Computed values

* the aqueous conversion of [Ba(HO2)(OH)(H2O)6] (distorted square antiprismatic, singlet, ligand bound by 1 OH, protonated at coordinated O) to [Ba(HO2)(OH)(H2O)4] (capped trigonal prismatic, singlet, ligand bound by 1 O and 1 OH, protonated at coordinated O), balanced by liquid water; ligand, in any protonation state: peroxide: ωB97M-V/SMD//B3LYP-D4 with no outer waters (remark: not checked against measurements) standard Gibbs energy change at 25 °C -3.7 kJ/mol
* the aqueous conversion of [TiCl2(OH)2(H2O)2]⁻ (distorted octahedral, doublet) to [TiCl2(OH)2]⁻ (tetrahedral, doublet), balanced by liquid water: PBE0-D3(BJ)/SMD//B3LYP-D4 with no outer waters (remark: not checked against measurements) standard Gibbs energy change at 25 °C 0.5 kJ/mol
* aqueous conversion of [Hg(C3H4N2)2(H2O)2]²⁺ (roughly seesaw, singlet, ligand bound by 2 ring N, protonated at ring N ×2) to [Hg(C3H4N2)2(H2O)]²⁺ (T-shaped, singlet, ligand bound by 2 ring N, protonated at ring N ×2), balanced by liquid water; ligand, in any protonation state: imidazole: PBE0-D3(BJ)/SMD//B3LYP-D4 with no outer waters (remark: not checked against measurements) standard Gibbs energy change at 25 °C -6.2 kJ/mol
* aqueous conversion of [LaF2(OH)(H2O)5] (distorted square antiprismatic, singlet) to [LaF2(OH)(H2O)3] (octahedral, singlet), balanced by liquid water: LC-ωPBE-D3(BJ)/SMD//B3LYP-D4 with no outer waters (remark: not checked against measurements) standard Gibbs energy change at 25 °C -27.8 kJ/mol
* aqueous conversion of [Ce(C10H12N2O8)(H2O)2] (distorted dodecahedral, singlet, ligand bound by 2 amine N and 4 carboxyl O) to [Ce(C10H12N2O8)(H2O)] (pentagonal bipyramidal, singlet, ligand bound by 2 amine N and 4 carboxyl O), balanced by liquid water; ligand, in any protonation state: ethylenediaminetetraacetate: ωB97M-V/SMD//B3LYP-D4 with no outer waters (remark: not checked against measurements) standard Gibbs energy change at 25 °C 15.4 kJ/mol
* aqueous conversion of [WF3(OH)2(H2O)]⁻ (octahedral, triplet) to [WF3(OH)2]⁻ (trigonal bipyramidal, triplet), balanced by liquid water: ωB97M-V/SMD//B3LYP-D4 with no outer waters (remark: not checked against measurements; a species may have a lower form) standard Gibbs energy change at 25 °C 17.8 kJ/mol
* the aqueous conversion of [Zr(C9H6NO)(OH)(H2O)4]²⁺ (distorted pentagonal bipyramidal, singlet, ligand bound by 1 phenolic O and 1 ring N) to [Zr(C9H7NO)(OH)2(H2O)4]²⁺ (pentagonal bipyramidal, singlet, ligand bound by 1 phenolic O, protonated at ring N), balanced by liquid water; ligand, in any protonation state: 8-hydroxyquinolinate: r²SCAN-D4/SMD//B3LYP-D4 with no outer waters (remark: not checked against measurements) standard Gibbs energy change at 25 °C 2.5 kJ/mol
* the aqueous conversion of [Co(C6H15NO3)(H2O)2]²⁺ (distorted octahedral, quartet, ligand bound by 3 alcohol OH and 1 amine N, protonated at coordinated alcohol O ×3) to [Co(C6H15NO3)(H2O)3]²⁺ (octahedral, quartet, ligand bound by 2 alcohol OH and 1 amine N, protonated at alcohol O and coordinated alcohol O ×2), balanced by liquid water; ligand, in any protonation state: triethanolamine: r²SCAN-D4/SMD//B3LYP-D4 with no outer waters (remark: not checked against measurements) standard Gibbs energy change at 25 °C 9.4 kJ/mol
* the aqueous conversion of [Ti(C6H13NO3)(OH)2] (distorted octahedral, singlet, ligand bound by 2 alcohol O, 1 alcohol OH and 1 amine N, protonated at coordinated alcohol O) to [Ti(C6H12NO3)(OH)(H2O)] (octahedral, singlet, ligand bound by 3 alcohol O and 1 amine N), balanced by liquid water; ligand, in any protonation state: triethanolamine: ωB97M-V/SMD//B3LYP-D4 with no outer waters (remark: not checked against measurements) standard Gibbs energy change at 25 °C 2.8 kJ/mol
* aqueous conversion of [Ru(C2H3O2)(OH)3(H2O)2] (octahedral, triplet, ligand bound by 1 carboxyl O) to [Ru(C2H3O2)(OH)3(H2O)] (trigonal bipyramidal, singlet, ligand bound by 1 carboxyl O), balanced by liquid water; ligand, in any protonation state: acetate: r²SCAN-D4/SMD//B3LYP-D4 with no outer waters (remark: not checked against measurements) standard Gibbs energy change at 25 °C 5.6 kJ/mol
* the aqueous conversion of [Co(NH2OH)3(H2O)3]²⁺ (octahedral, quartet, ligand bound by 1 O on N and 2 amine N, protonated at O on N ×2 and amine N) to [Co(NH2OH)3(H2O)3]²⁺ (octahedral, quartet, ligand bound by 2 O on N and 1 amine N, protonated at O on N and amine N ×2), ligand, in any protonation state: hydroxylamine: PBE0-D3(BJ)/SMD//B3LYP-D4 with no outer waters (remark: not checked against measurements) standard Gibbs energy change at 25 °C 6.0 kJ/mol
* the aqueous conversion of [Mo(C2H4NO2)(H2O)4]²⁺ (octahedral, quartet, ligand bound by 1 amine N and 1 carboxyl O) to [Mo(C2H5NO2)(OH)(H2O)4]²⁺ (octahedral, quartet, ligand bound by 1 carboxyl O, protonated at amine N), balanced by liquid water; ligand, in any protonation state: glycinate: LC-ωPBE-D3(BJ)/SMD//B3LYP-D4 with no outer waters (remark: not checked against measurements) standard Gibbs energy change at 25 °C 21.0 kJ/mol
* aqueous conversion of [Ag(NO3)2(H2O)2]⁻ (roughly seesaw, singlet, ligand bound by 2 O) to [Ag(NO3)2(H2O)]⁻ (seesaw, singlet, ligand bound by 3 O), balanced by liquid water; ligand, in any protonation state: nitrate: ωB97M-V/SMD//B3LYP-D4 with no outer waters (remark: not checked against measurements) standard Gibbs energy change at 25 °C -10.8 kJ/mol
* aqueous conversion of [La(C2H4NO2)(OH)(H2O)7]⁺ (tricapped trigonal prismatic, singlet, ligand bound by 1 carboxyl O) to [La(C2H4NO2)(OH)(H2O)6]⁺ (dodecahedral, singlet, ligand bound by 1 carboxyl O), balanced by liquid water; ligand, in any protonation state: glycinate: PBE0-D3(BJ)/SMD//B3LYP-D4 with no outer waters (remark: not checked against measurements) standard Gibbs energy change at 25 °C -3.9 kJ/mol
* the aqueous conversion of [Sn(C6H4O7)(H2O)]²⁻ (distorted seesaw, singlet, ligand bound by 1 alcohol O and 2 carboxyl O) to [Sn(C6H4O7)(H2O)]²⁻ (trigonal pyramidal, singlet, ligand bound by 1 alcohol O and 1 carboxyl O), ligand, in any protonation state: citrate: r²SCAN-D4/SMD//B3LYP-D4 with no outer waters (remark: not checked against measurements) standard Gibbs energy change at 25 °C 30.0 kJ/mol
* the aqueous conversion of [Cr(C2H7O7P2)(H2O)5]²⁺ (octahedral, quartet, ligand bound by 1 phosphoryl O, protonated at alcohol O and phosphoryl O ×3) to [Cr(C2H7O7P2)(H2O)4]²⁺ (octahedral, quartet, ligand bound by 2 phosphoryl O, protonated at alcohol O and phosphoryl O ×3), balanced by liquid water; ligand, in any protonation state: 1-hydroxyethane-1,1-diphosphonate: PBE0-D3(BJ)/SMD//B3LYP-D4 with no outer waters (remark: not checked against measurements) standard Gibbs energy change at 25 °C -6.9 kJ/mol